DFT results

Compound & Case & Theory & Remark & Result \\
\hline
a-In–Ga–Zn–O with cation ratio In:Ga:Zn = 1:3:2 & O atom (bonded to 1 In and 2 Ga; 3.55 Å from the defect) at interstitial H (charge +1; as a hydroxyl; nearest metals Zn at 2.2 Å, Zn at 2.4 Å, In at 2.6 Å, Zn at 2.6 Å and Ga at 2.9 Å) & LAK on r2SCAN geometries & such values missed their lab check; a learned potential made the glass & ¹⁷O quadrupolar coupling constant C_Q 4.54 MHz \\
amorphous In-Zn oxide (In:Zn = 1:1) & O atom (bonded to 3 In and 1 Zn; 3.64 Å from the defect) at interstitial H (charge -1; as a hydroxyl; nearest metals Zn at 2.3 Å, In at 2.5 Å, Zn at 2.5 Å, Zn at 2.7 Å and In at 3.0 Å) & HSE06 on r2SCAN geometries & such values missed their lab check; a learned potential made the glass; it may ionize in a larger cell; metals trap two of the electrons, and in HSE06 such forms are almost never as stable as charge +1; includes a lasting rearrangement of the glass; the sign means little, as η is near 1 & ¹⁷O quadrupolar coupling constant C_Q -1.68 MHz \\
a-GaZnO (Ga:Zn = 5:1) & O atom (bonded to 3 Ga at 1.91 to 2.05 Å), defect-free, melt-quenched sample 4 & r2SCAN & such values missed their lab check; a learned potential made the glass & ¹⁷O quadrupolar coupling constant C_Q 4.52 MHz; electric-field-gradient (EFG) asymmetry η 0.30 \\
a-In–Ga–Zn–O with cation ratio In:Ga:Zn = 2:1:2 & O atom (bonded to 3 In and 1 Zn; 2.97 Å from the defect) at interstitial H (charge +1; as a hydroxyl; nearest metals Zn at 2.4 Å, Zn at 2.4 Å, In at 2.5 Å, In at 2.6 Å and Ga at 2.7 Å) & LAK on r2SCAN geometries & such values missed their lab check; a learned potential made the glass; the sign means little, as η is near 1 & ¹⁷O quadrupolar coupling constant C_Q -1.52 MHz \\
a-In–Ga–Zn–O with cation ratio In:Ga:Zn = 1:3:6 & O atom (bonded to 1 In, 1 Ga and 2 Zn; 3.46 Å from the defect) at an O vacancy with one H 4.0 Å away (charge -1; as H on metal; the missing O was bonded to 2 Ga and 2 Zn; the metals nearest to the vacant site are Ga at 1.3 Å, Zn at 1.8 Å, Zn at 2.0 Å, Zn at 3.1 Å and Ga at 3.6 Å) & HSE06 on r2SCAN geometries & such values missed their lab check; a learned potential made the glass; metals trap two of the electrons, and in HSE06 such forms are almost never as stable as charge +1; includes a lasting rearrangement of the glass; the sign means little, as η is near 1 & ¹⁷O quadrupolar coupling constant C_Q -1.03 MHz \\
amorphous In-Ga-Zn oxide (In:Ga:Zn = 5:1:3) & O atom (bonded to 4 In; to 3 In without the defect; 3.60 Å from the defect) at interstitial H (charge +1; as a hydroxyl; nearest metals In at 2.6 Å, In at 2.6 Å, In at 2.7 Å, In at 2.7 Å and In at 2.8 Å) & r2SCAN & such values missed their lab check; a learned potential made the glass & ¹⁷O quadrupolar coupling constant C_Q 2.83 MHz; electric-field-gradient (EFG) asymmetry η 0.28 \\
a-InZnO (In:Zn = 1:2) & O atom (bonded to 1 In and 3 Zn; 2.64 Å from the defect) at an O vacancy holding one H (charge -1; as H on metal; the missing O was bonded to 4 Zn; nearest metals Zn at 1.7 Å, Zn at 1.8 Å, Zn at 2.3 Å, Zn at 3.2 Å and Zn at 3.4 Å) & HSE06 on r2SCAN geometries & such values missed their lab check; a learned potential made the glass; it may ionize in a larger cell; metals trap two of the electrons, and in HSE06 such forms are almost never as stable as charge +1; includes a lasting rearrangement of the glass & ¹⁷O quadrupolar coupling constant C_Q 4.08 MHz \\
a-GaZnO (Ga:Zn = 1:5) & O atom (bonded to 4 Zn; 3.00 Å from the defect) at an O vacancy holding one H (charge +1; as H on metal; the missing O was bonded to 1 Ga and 2 Zn; nearest metals Ga at 1.8 Å, Zn at 1.9 Å, Zn at 2.4 Å, Zn at 3.3 Å and Zn at 3.6 Å) & LAK on r2SCAN geometries & such values missed their lab check; a learned potential made the glass & ¹⁷O quadrupolar coupling constant C_Q 3.29 MHz \\
a-InGaO (In:Ga = 1:5) & O atom (bonded to 3 Ga at 1.85 to 1.96 Å), defect-free, melt-quenched sample 5 & r2SCAN & such values missed their lab check; a learned potential made the glass & ¹⁷O quadrupolar coupling constant C_Q 6.54 MHz; electric-field-gradient (EFG) asymmetry η 0.03 \\
a-InZnO (In:Zn = 5:1) & O atom (bonded to 4 In; 3.05 Å from the defect) at an O vacancy (charge 0; the missing O was bonded to 3 In and 1 Zn; nearest metals In at 2.0 Å, In at 2.2 Å, In at 2.5 Å, Zn at 3.3 Å and In at 3.5 Å) & r2SCAN & such values missed their lab check; a learned potential made the glass; it may ionize in a larger cell & ¹⁷O quadrupolar coupling constant C_Q 2.05 MHz; electric-field-gradient (EFG) asymmetry η 0.32 \\
a-GaZnO (Ga:Zn = 1:2) & O atom (bonded to 1 Ga and 3 Zn at 1.88 to 2.04 Å), defect-free, melt-quenched sample 6 & r2SCAN & such values missed their lab check; a learned potential made the glass & ¹⁷O quadrupolar coupling constant C_Q -2.85 MHz; electric-field-gradient (EFG) asymmetry η 0.45 \\
amorphous In-Ga-Zn oxide (In:Ga:Zn = 3:2:1) & O atom (bonded to 3 In and 1 Zn; 3.23 Å from the defect) at an O vacancy (charge 0; the missing O was bonded to 3 In; nearest metals In at 1.7 Å, In at 2.0 Å, In at 2.3 Å, Ga at 3.0 Å and Ga at 3.5 Å) & HSE06 on r2SCAN geometries & such values missed their lab check; a learned potential made the glass & ¹⁷O quadrupolar coupling constant C_Q 1.47 MHz \\
a-InZnO (In:Zn = 1:5) & O atom (bonded to 4 Zn at 1.91 to 2.03 Å), defect-free, melt-quenched sample 6 & HSE06 on r2SCAN geometries & such values missed their lab check; a learned potential made the glass & ¹⁷O quadrupolar coupling constant C_Q 2.25 MHz \\
a-In–Ga–Zn–O with cation ratio In:Ga:Zn = 2:3:1 & O atom (bonded to 1 In, 2 Ga and 1 Zn at 1.95 to 2.21 Å), defect-free, melt-quenched sample 8 & r2SCAN & such values missed their lab check; a learned potential made the glass & ¹⁷O quadrupolar coupling constant C_Q -2.90 MHz; electric-field-gradient (EFG) asymmetry η 0.38 \\
amorphous In-Ga-Zn oxide (In:Ga:Zn = 3:1:2) & O atom (bonded to 2 In and 2 Zn; to 2 In and 1 Zn without the defect; 2.86 Å from the defect) at an O vacancy holding one H (charge -1; as H on metal; the missing O was bonded to 1 In, 1 Ga and 2 Zn; nearest metals Ga at 2.0 Å, Zn at 2.1 Å, Zn at 2.1 Å, In at 2.5 Å and Ga at 3.3 Å) & LAK on r2SCAN geometries & such values missed their lab check; a learned potential made the glass; it may ionize in a larger cell; metals trap two of the electrons, and in HSE06 such forms are almost never as stable as charge +1 & ¹⁷O quadrupolar coupling constant C_Q 2.18 MHz \\
a-In–Ga–Zn–O with cation ratio In:Ga:Zn = 1:1:2 & O atom (bonded to 2 In and 2 Zn; 3.38 Å from the defect) at interstitial H (charge +1; as a hydroxyl; nearest metals Ga at 2.5 Å, In at 2.7 Å, Zn at 2.7 Å, Zn at 2.7 Å and Zn at 2.9 Å) & r2SCAN & such values missed their lab check; a learned potential made the glass & ¹⁷O quadrupolar coupling constant C_Q 2.36 MHz; electric-field-gradient (EFG) asymmetry η 0.38 \\
a-InZnO (In:Zn = 2:1) & O atom (bonded to 2 In and 2 Zn; 3.55 Å from the defect) at an O vacancy holding two H (charge +2; as one H on metal and a hydroxyl; the missing O was bonded to 3 In and 1 Zn; nearest metals In at 2.1 Å, In at 2.1 Å, In at 2.6 Å, Zn at 2.9 Å and In at 3.2 Å) & HSE06 on r2SCAN geometries & such values missed their lab check; a learned potential made the glass & ¹⁷O quadrupolar coupling constant C_Q 2.69 MHz \\
a-In–Ga–Zn–O with cation ratio In:Ga:Zn = 2:1:3 & O atom (bonded to 2 In and 1 Zn; 3.78 Å from the defect) at interstitial H (charge -1; as a hydroxyl; nearest metals Zn at 2.5 Å, Zn at 2.5 Å, In at 2.7 Å, Ga at 2.7 Å and Zn at 3.2 Å) & LAK on r2SCAN geometries & such values missed their lab check; a learned potential made the glass; it may ionize in a larger cell; metals trap two of the electrons, and in HSE06 such forms are almost never as stable as charge +1 & ¹⁷O quadrupolar coupling constant C_Q 4.65 MHz \\
low-density amorphous InGaZnO4 (5.24 g/cm³) & O atom (bonded to 1 In, 1 Ga and 1 Zn; 3.82 Å from the defect) at an O vacancy (charge +2; the missing O was bonded to 1 In and 2 Ga; nearest metals Ga at 2.0 Å, In at 2.6 Å, Zn at 2.8 Å, Ga at 2.8 Å and Ga at 3.2 Å) & HSE06 on r2SCAN geometries & such values missed their lab check; a learned potential made the glass; includes a lasting rearrangement of the glass & ¹⁷O quadrupolar coupling constant C_Q 5.43 MHz \\
a-GaZnO (Ga:Zn = 2:1) & O atom (bonded to 1 Ga and 3 Zn at 1.89 to 2.14 Å), defect-free, melt-quenched sample 4 & r2SCAN & such values missed their lab check; a learned potential made the glass & ¹⁷O quadrupolar coupling constant C_Q 2.82 MHz; electric-field-gradient (EFG) asymmetry η 0.50 \\
amorphous In-Ga oxide (In:Ga = 2:1) & O atom (bonded to 3 In and 1 Ga; 2.35 Å from the defect) at an O vacancy (charge +2; the missing O was bonded to 2 In and 2 Ga; nearest metals In at 2.1 Å, Ga at 2.2 Å, In at 2.2 Å, Ga at 2.5 Å and Ga at 3.7 Å) & LAK on r2SCAN geometries & such values missed their lab check; a learned potential made the glass & ¹⁷O quadrupolar coupling constant C_Q 3.72 MHz \\
a-In–Ga–Zn–O with cation ratio In:Ga:Zn = 1:2:1 & O atom (bonded to 2 In, 1 Ga and 1 Zn at 1.86 to 2.38 Å), defect-free, melt-quenched sample 6 & r2SCAN & such values missed their lab check; a learned potential made the glass & ¹⁷O quadrupolar coupling constant C_Q -3.55 MHz; electric-field-gradient (EFG) asymmetry η 0.23 \\
a-InGaO (In:Ga = 3:1) & O atom (bonded to 4 In at 2.08 to 2.36 Å), defect-free, melt-quenched sample 6 & HSE06 on r2SCAN geometries & such values missed their lab check; a learned potential made the glass & ¹⁷O quadrupolar coupling constant C_Q 1.59 MHz \\
a-InZnO (In:Zn = 1:3) & O atom (bonded to 1 In and 3 Zn; to 1 In and 2 Zn without the defect; 2.77 Å from the defect) at an O vacancy holding one H (charge -1; as H on metal; the missing O was bonded to 1 In and 3 Zn; nearest metals Zn at 1.9 Å, Zn at 2.1 Å, Zn at 2.1 Å, In at 2.2 Å and Zn at 3.1 Å) & r2SCAN & such values missed their lab check; a learned potential made the glass; it may ionize in a larger cell; metals trap two of the electrons, and in HSE06 such forms are almost never as stable as charge +1 & ¹⁷O quadrupolar coupling constant C_Q 2.59 MHz; electric-field-gradient (EFG) asymmetry η 0.66 \\
a-In–Ga–Zn–O with cation ratio In:Ga:Zn = 1:4:1 & O atom (bonded to 3 Ga; 2.84 Å from the defect) at an O vacancy holding two H (charge +2; as one H on metal and a hydroxyl; the missing O was bonded to 1 In, 1 Ga and 2 Zn; nearest metals Zn at 1.9 Å, Zn at 2.0 Å, Ga at 2.2 Å, In at 2.4 Å and Ga at 3.5 Å) & LAK on r2SCAN geometries & such values missed their lab check; a learned potential made the glass; the structure isn't a minimum in HSE06 & ¹⁷O quadrupolar coupling constant C_Q 4.93 MHz \\
amorphous In-Ga-Zn oxide (In:Ga:Zn = 3:1:1) & O atom (bonded to 1 In, 1 Ga and 2 Zn; 2.71 Å from the defect) at interstitial H (charge +1; as a hydroxyl; nearest metals Zn at 2.2 Å, In at 2.4 Å, In at 2.6 Å, Ga at 2.6 Å and In at 2.9 Å) & r2SCAN & such values missed their lab check; a learned potential made the glass & ¹⁷O quadrupolar coupling constant C_Q 2.06 MHz; electric-field-gradient (EFG) asymmetry η 0.35 \\
a-GaZnO (Ga:Zn = 1:1) & O atom (bonded to 2 Ga and 1 Zn; 3.57 Å from the defect) at interstitial H (charge -1; as a hydroxyl; nearest metals Zn at 2.2 Å, Zn at 2.3 Å, Ga at 2.4 Å, Ga at 2.5 Å and Zn at 2.6 Å) & r2SCAN & such values missed their lab check; a learned potential made the glass; metals trap two of the electrons; includes a lasting rearrangement of the glass & ¹⁷O quadrupolar coupling constant C_Q 5.56 MHz; electric-field-gradient (EFG) asymmetry η 0.39 \\
In2O3 with an amorphous structure & O atom (bonded to 4 In; 3.35 Å from the defect) at interstitial H (charge -1; as a hydroxyl; nearest metals In at 2.3 Å, In at 2.7 Å, In at 2.7 Å, In at 2.8 Å and In at 3.1 Å) & LAK on r2SCAN geometries & such values missed their lab check; a learned potential made the glass; it may ionize in a larger cell; metals trap two of the electrons, and in HSE06 such forms are almost never as stable as charge +1; includes a lasting rearrangement of the glass; the sign means little, as η is near 1 & ¹⁷O quadrupolar coupling constant C_Q -2.35 MHz \\
a-In–Ga–Zn–O with cation ratio In:Ga:Zn = 5:1:6 & O atom (bonded to 2 In and 2 Zn; 3.13 Å from the defect) at an O vacancy with one H 2.7 Å away (charge -1; as H on metal; the missing O was bonded to 2 In and 2 Zn; the metals nearest to the vacant site are In at 1.7 Å, Zn at 1.9 Å, In at 2.0 Å, Zn at 2.7 Å and Ga at 3.6 Å) & LAK on r2SCAN geometries & such values missed their lab check; a learned potential made the glass; it may ionize in a larger cell; metals trap two of the electrons, and in HSE06 such forms are almost never as stable as charge +1 & ¹⁷O quadrupolar coupling constant C_Q 1.83 MHz \\
a-InGaO (In:Ga = 1:1) & O atom (bonded to 2 In and 1 Ga; 3.52 Å from the defect) at an O vacancy (charge +2; the missing O was bonded to 2 In and 1 Ga; nearest metals In at 2.3 Å, In at 2.4 Å, Ga at 3.3 Å, In at 3.4 Å and In at 3.6 Å) & HSE06 on r2SCAN geometries & such values missed their lab check; a learned potential made the glass & ¹⁷O quadrupolar coupling constant C_Q 5.08 MHz \\
a-In–Ga–Zn–O with cation ratio In:Ga:Zn = 10:1:1 & O atom (bonded to 2 Ga and 1 Zn; 2.69 Å from the defect) at interstitial H (charge +1; as a hydroxyl; nearest metals Zn at 2.5 Å, In at 2.7 Å, In at 2.8 Å, In at 2.8 Å and In at 3.4 Å) & r2SCAN & such values missed their lab check; a learned potential made the glass & ¹⁷O quadrupolar coupling constant C_Q 3.58 MHz; electric-field-gradient (EFG) asymmetry η 0.34 \\
a-In–Ga–Zn–O with cation ratio In:Ga:Zn = 1:1:4 & O atom (bonded to 1 In and 3 Zn; 2.91 Å from the defect) at an O vacancy with one H 4.2 Å away (charge -1; as H on metal; the missing O was bonded to 4 Zn; the metals nearest to the vacant site are Zn at 1.5 Å, Zn at 1.7 Å, In at 2.1 Å, Zn at 2.7 Å and Zn at 3.3 Å) & LAK on r2SCAN geometries & such values missed their lab check; a learned potential made the glass; it may ionize in a larger cell; metals trap two of the electrons, and in HSE06 such forms are almost never as stable as charge +1; the sign means little, as η is near 1 & ¹⁷O quadrupolar coupling constant C_Q -2.70 MHz \\